Computed values

Formula & System & Functional & Remark & Result \\
\hline
OH-terminated a-MoO₃ (4.1 OH/nm²) as a model for molybdenum native oxide & reaction Ru(EtCp)2 → C14H17Ru* + H* (by C-H scission; Ru(EtCp)2 = bis(ethylcyclopentadienyl)ruthenium) at a full inhibitor layer of bis(dimethylamino)dimethylsilane (bound by SiMe2(NMe2)2 + H* → SiC4H12N* + C2H7N; 2.0 per nm²), less one molecule per cell,, 1.46 nm² cell, gas at 10 Pa & transition-state theory on optB88-vdW//r2SCAN+rVV10 & not checked against measurements; from a constrained structure, not a true saddle; one patch of a glass that a learned potential made; with estimated vibrations & log10 of the reverse rate constant in s⁻¹ (250 °C) 6.1 \\
amorphous HfO₂ with 6.7×10¹⁴ OH/cm² & reaction Hf(NMe2)4 → HfC8H24N4(H)* (in which the surface's O-H bond parts, with what it took from the surface in brackets; Hf(NMe2)4 = tetrakis(dimethylamido)hafnium) at a full inhibitor layer of FC6H4NH2 (bound by FC6H4NH2 + OH* → C6H5NF* + H2O; 3.3 per nm²), 1.19 nm² cell & r2SCAN+rVV10 & one patch of a glass that a learned potential made & reacting N-H distance at the transition state 1.34 Å; reacting O-H distance at the transition state 1.21 Å \\
alpha-cristobalite SiO₂(101) with 4.9 surface OCH₃ sites/nm² & reaction C-H* + RuO4 → C-(RuO4·H)*, 1.63 nm² cell & r2SCAN+rVV10 & not checked against measurements & reaction energy (from the separated reactants to the adsorbed products, with the surface annealed) -1.71 eV \\
bare TiN(100) & reaction [C4H9S]* + GaCl3 → Cl* + [C4H9S]GaCl2 at a full inhibitor layer of butanethiol (bound by BuSH → C4H9S* + ½ H2; 5.6 per nm²), less one molecule per cell,, 1.78 nm² cell, gas at 10 Pa & transition-state theory on optB88-vdW//r2SCAN+rVV10 & not checked against measurements; in the adsorbed product the ligand only bridges to the surface; the reference layer relaxed to a lower form; with estimated vibrations & Arrhenius activation energy of desorption of the gaseous product (250 °C) 1.27 eV; log10 of the rate constant of desorption of the gaseous product in s⁻¹ (250 °C) 7.3 \\
Ru (0001), bare & reaction C2H5S* → C2H4 + SH* at a full inhibitor layer of diethyl sulfide (bound by Et2S → C2H5S* + C2H5*; 2.5 per nm²), 1.57 nm² cell & r2SCAN+rVV10 & this method missed its lab check on layers' densities and losses; the reference surface relaxed to a lower form & activation barrier 1.57 eV; reaction energy (to the adsorbed products) 1.29 eV; reaction energy (to the separated products) 1.59 eV; desorption energy of the gaseous product 0.30 eV \\
Cu (111), bare & reaction RuO4 → RuO3* + O* at a full inhibitor layer of butyl(dimethylamino)dimethylsilane (bound by SiMe2(nBu)(NMe2) → SiC8H20N* + ½ H2; 1.3 per nm²), less one molecule per cell,, 1.48 nm² cell & r2SCAN+rVV10 & not checked against measurements & transition-state energy (relative to the separated reactants) -3.11 eV; activation barrier (from the adsorbed state) 0.76 eV; shift of the transition-state energy by the inhibitor (inhibited less uninhibited surface, each at its best site) -0.30 eV; reaction energy (from the separated reactants to the adsorbed products) -3.57 eV \\
Cu₂O(100) model of the Cu native oxide, with 5.6 bridging OH sites per nm² & reaction Ru(cymene)(chd) → C16H21Ru* + H* (by C-H scission, and then H2O leaves to the gas, taking the surface's OH with it; Ru(cymene)(chd) = (1,3-cyclohexadiene)(p-cymene)ruthenium), 1.43 nm² cell, gas at 10 Pa & transition-state theory on optB88-vdW//r2SCAN+rVV10 & r2SCAN+rVV10 missed its lab check on sticking probabilities; a lower path may exist; crowded by its periodic images & Arrhenius activation energy of the reaction from the adsorbed state (250 °C) 1.46 eV; log10 of the rate constant of the reaction from the adsorbed state in s⁻¹ (250 °C) -1.6 \\
bare W(110) & reaction C4H10N* + H2 → BuNH2 + H* at a full inhibitor layer of butylamine (bound by BuNH2 → C4H10N* + ½ H2; 6.1 per nm²), 1.48 nm² cell & r2SCAN+rVV10 & this method missed its lab check on layers' densities and losses; a higher saddle may lie on the way & transition-state energy (relative to the separated reactants) 0.40 eV; largest barrier from a minimum on the path itself 1.90 eV \\
amorphous Al₂O₃ with 7.2×10¹⁴ OH/cm² & HfCl4 adsorbed on a full inhibitor layer of bis(dimethylamino)dimethylsilane (bound by SiMe2(NMe2)2 + H* → SiC4H12N* + C2H7N; 1.8 per nm²), 1.11 nm² cell, gas at 10 Pa & transition-state theory on HSE06-D3(BJ)//r2SCAN+rVV10 & not checked against measurements; one patch of a glass that a learned potential made; the slab has a lower form; with estimated vibrations & log10 of the equilibrium fractional coverage by the intact molecule, ignoring reactions (250 °C) 0.0 \\
Pt (111), bare & reaction C4H9S* + H2 → BuSH + H* at a full inhibitor layer of butanethiol (bound by BuSH → C4H9S* + ½ H2; 5.4 per nm²), 1.67 nm² cell & r2SCAN+rVV10 & this method missed its lab check on layers' densities and losses; a lower path may exist; the reference surface relaxed to a lower form & activation barrier (from the adsorbed state) 0.72 eV; transition-state energy (relative to the separated reactants) 0.70 eV; largest barrier from a minimum on the path itself 0.79 eV \\
NH₂/NH-terminated amorphous Si₃N₄ (4.3 NH₂/nm², 4.3 NH/nm²) & bis(ethylcyclopentadienyl)ruthenium adsorbed on a full inhibitor layer of pinacolborane (bound by HBpin + H* → BC6H12O2* + H2; 1.7 per nm²), less one molecule per cell,, 1.16 nm² cell & transition-state theory on r2SCAN+rVV10 & not checked against measurements; one patch of a glass that a learned potential made; the slab has a lower form; with estimated vibrations & Arrhenius activation energy of molecular desorption (250 °C) 1.01 eV; log10 of the prefactor of molecular desorption in s⁻¹ (250 °C) 18.2; log10 of the rate constant of molecular desorption in s⁻¹ (150 °C) 6.2; log10 of the rate constant of molecular desorption in s⁻¹ (250 °C) 8.5; log10 of the rate constant of molecular desorption in s⁻¹ (350 °C) 10.1 \\
amorphous WO₃ with 4.1 OH/nm² (model of the native oxide on W) & reaction [C4H9O3P]H* + Ru(EtCp)2 → [C4H9O3P]Ru(EtCp)* + EtCpH (Ru(EtCp)2 = bis(ethylcyclopentadienyl)ruthenium) at a full inhibitor layer of butylphosphonic acid (bound by BuPO3H2 + OH* → PC4H10O3* + H2O; 1.4 per nm²), 1.46 nm² cell & rev-vdW-DF2//r2SCAN+rVV10 & not checked against measurements; an electron may have moved between the precursor and the surface; may be too low, as electrons probably enter the slab's coarsely sampled conduction band; one patch of a glass that a learned potential made & transition-state energy (relative to the separated reactants) 1.60 eV \\
clean c-TaN(100), distorted & butanethiol adsorbed, 1.54 nm² cell, gas at 10 Pa & transition-state theory on optB88-vdW//r2SCAN+rVV10 & not checked against measurements; a structure isn't fully relaxed; its electronic state is in doubt; the ideal slab's distortion is peculiar to this cell & log10 of the equilibrium fractional coverage by the intact molecule, ignoring reactions (250 °C) -1.6 \\
amorphous Si2N2O with 1.7 NH2, 3.4 OH and 3.4 NH per nm² & reaction O-[C3H9Si]* + Hf(NMe2)4 → O-Hf(NMe2)3* + [C3H9Si]NMe2 (Hf(NMe2)4 = tetrakis(dimethylamido)hafnium) at a full inhibitor layer of (dimethylamino)trimethylsilane (bound by SiMe3(NMe2) + H* → SiC3H9* + C2H7N; 2.5 per nm²), less one molecule per cell,, 1.18 nm² cell & ωB97M-V//r2SCAN+rVV10 & not checked against measurements; its edge-sharing tetrahedra may be unusually reactive; one patch of a glass that a learned potential made; the slab has a lower form & reaction energy (from the separated reactants to the adsorbed products) -0.53 eV; reaction energy (from the separated reactants to the separated products) -0.71 eV \\
uncovered WC(0001) terminated by W & MoO2Cl2 adsorbed on a full inhibitor layer of aniline (bound by aniline → C6H6N* + ½ H2; 3.4 per nm²), 0.88 nm² cell & r2SCAN+rVV10 & the layer has a lower form & shortest distance from the molecule's Cl to an inhibitor's H 2.58 Å; shortest distance from the molecule's O to an inhibitor's H 1.78 Å; shortest distance from the molecule's Mo to an inhibitor's N 2.50 Å; height of the precursor's Mo above the undisturbed layer's top heavy atom 1.0 Å; net Bader charge of the adsorbed molecule -0.59 e \\
Mo (110), bare & reaction [C4H9S]* + Mo(CO)6 → [C4H9S]Mo(CO)5* + CO at a full inhibitor layer of butanethiol (bound by BuSH → C4H9S* + ½ H2; 5.9 per nm²), 1.54 nm² cell & r2SCAN+rVV10 & not checked against measurements; a structure isn't fully relaxed; from a constrained structure, not a true saddle & transition-state energy (relative to the separated reactants) 4.50 eV; activation barrier (from the adsorbed state) 4.90 eV \\